In8IrLa2 [P4/mmm], neutral In_i defect, 33-atom host supercell, chemical potentials taken from the elemental phases; r2SCAN meta-GGA (remark: doubtful); energy of formation: 0.85 eV
AsPb3Zr5 [P63/mcm], neutral V_Pb defect, 36-atom host supercell, chemical potentials taken from the elemental phases; SevenNet-0 (machine-learned potential); energy of formation: 2.27 eV
Zr2AuZn [I4/mmm], neutral Zr interstitial, 32-atom cell, from the pure elements; DFT (PBEsol); energy of formation: 2.62 eV
AsGa5In2P6 [P1], neutral V_P defect (site 1 of 6), 42-atom host supercell, chemical potentials taken from the elemental phases; r2SCAN+rVV10; energy of formation: 2.92 eV
Cd4Se5Sn [C2/m], neutral V_Se defect (site 3 of 3), 30-atom host supercell, chemical potentials taken from the elemental phases; r2SCAN+D3(BJ)-ATM (remark: doubtful: it includes the strain energy of another functional's geometry); energy of formation: 3.00 eV
InN2Ti4Zn [P-6m2], neutral Ti_i defect, 32-atom host supercell, chemical potentials taken from the elemental phases; HSE06 hybrid DFT (remark: doubtful: it includes the strain energy of another functional's geometry); energy of formation: 1.26 eV
BaIn2Sb [P4mm], neutral Sb_In defect, 32-atom host supercell, chemical potentials taken from the elemental phases; DFT (PBEsol); energy of formation: 0.47 eV
HfZrSbAs [P63mc], neutral Sb-on-As antisite, 32-atom cell, from the pure elements; r2SCAN meta-GGA; energy of formation: 1.61 eV
InTi5 [P-62m], neutral V_Ti defect (next to 2 In and 10 Ti), In-rich limit, 36-atom supercell; HSE06 hybrid DFT (remark: doubtful: it includes the strain energy of another functional's geometry); energy of formation: 1.96 eV
Pb2CdTe3 [Immm], neutral Pb vacancy, 30-atom cell, from the pure elements; r2SCAN meta-GGA; energy of formation: 1.79 eV
Ba2CoLa2O12Te2 [R-3], neutral V_O defect (next to 1 Te), 38-atom host supercell, chemical potentials taken from the elemental phases; DFT (PBEsol); energy of formation: 2.34 eV
GeNi2Pt2Si [P4mm], neutral Ge_Ni defect, 24-atom host supercell, chemical potentials taken from the elemental phases; TM (remark: doubtful: it includes the strain energy of another functional's geometry); energy of formation: 3.18 eV
C4Nb3Ta2 [C2/m], neutral Ta_Nb defect (6-fold site), 27-atom host supercell, chemical potentials taken from the elemental phases; r2SCAN meta-GGA; energy of formation: -0.04 eV
AsSi2Te3Y6 [P-1], neutral V_Y defect (next to 3 Si and 3 Te), 36-atom host supercell, chemical potentials taken from the elemental phases; HSE06 hybrid DFT (remark: doubtful: it includes the strain energy of another functional's geometry); energy of formation: 4.70 eV
Ba2ZrSnO6 [Fm-3m], neutral Zr-on-Sn antisite, 40-atom cell, from the pure elements; rev-vdW-DF2 (remark: doubtful: it includes the strain energy of another functional's geometry); energy of formation: -5.72 eV
ordered W0.25Mo1.75N [Pmm2], neutral V_Mo defect (site 6 of 7), 24-atom host supercell, chemical potentials taken from the elemental phases; DFT-LDA (remark: doubtful: it includes the strain energy of another functional's geometry); energy of formation: 2.34 eV
CaPbSr2Te4 [P2/m], neutral V_Pb defect, 32-atom host supercell, chemical potentials taken from the elemental phases; SevenNet-l3i5 (machine-learned potential); energy of formation: 1.41 eV
Cd7Se5Te3Zn [Pm], neutral Te_i defect, 32-atom host supercell, chemical potentials taken from the elemental phases; r2SCAN+D3(BJ); energy of formation: 1.98 eV
InGa6P2As5 [Cm], neutral As-on-Ga antisite (site 1 of 6), 28-atom cell, from the pure elements; PET-OMAD-S (machine-learned potential); energy of formation: 1.89 eV
CHf2N3Nb2 [P2/m], neutral B_i defect, 32-atom host supercell, chemical potentials taken from the elemental phases; PET-OMAD-S (machine-learned potential); energy of formation: 3.74 eV
Cu4Ge2Ti3 [P31m], neutral Cu_Ti defect, 27-atom host supercell, chemical potentials taken from the elemental phases; r2SCAN+rVV10; energy of formation: 2.02 eV
Nb7Ru [I4/mmm], neutral Nb vacancy (site 1 of 3), 32-atom cell, Nb-rich; r2SCAN meta-GGA; energy of formation: 2.38 eV
Ca2Ni2Zn [Immm], neutral Ca_Zn defect, 40-atom host supercell, chemical potentials taken from the elemental phases; DFT (PBEsol); energy of formation: 1.44 eV
Al3GaIn2N6 [Pm], neutral V_N defect (site 2 of 6), 24-atom host supercell, chemical potentials taken from the elemental phases; MACE-MPA-0 (machine-learned potential); energy of formation: 2.46 eV
Ag2Al5Cu5 [P3m1], neutral V_Ag defect (next to 9 Ag and 3 Al), 48-atom host supercell, chemical potentials taken from the elemental phases; HSE06 hybrid DFT (remark: doubtful: it includes the strain energy of another functional's geometry); energy of formation: 0.14 eV
ordered In0.625Al0.375Sb [Pm], neutral V_Sb defect (site 8 of 8), 32-atom host supercell, chemical potentials taken from the elemental phases; DFT (PBEsol); energy of formation: 2.13 eV
BiMg5Y6 [Immm], neutral V_Y defect (next to 2 Bi, 6 Mg and 6 Y), 24-atom host supercell, chemical potentials taken from the elemental phases; r2SCAN meta-GGA; energy of formation: 1.48 eV
CuN2Zr4 [P21/m], neutral V_Zr defect (4-fold site), 28-atom host supercell, chemical potentials taken from the elemental phases; HSE06 hybrid DFT (remark: doubtful: it includes the strain energy of another functional's geometry); energy of formation: 4.95 eV
Hg6Se3Te4Zn [Cm], neutral Se_Hg defect (site 5 of 6), 42-atom host supercell, chemical potentials taken from the elemental phases; DFT-LDA (remark: doubtful: it includes the strain energy of another functional's geometry); energy of formation: 1.74 eV
TiW2Mo4Al [R-3m], neutral W-on-Ti antisite, 32-atom cell, from the pure elements; r2SCAN meta-GGA; energy of formation: 0.18 eV
Y2FeZnC [P4/mmm], neutral C vacancy, 30-atom cell, from the pure elements; DFT (PBEsol) (remark: doubtful); energy of formation: 1.88 eV
HfN6NbTi4 [Pm], neutral B_i defect, 24-atom host supercell, chemical potentials taken from the elemental phases; PET-MAD-S 1.6 (machine-learned potential); energy of formation: 5.62 eV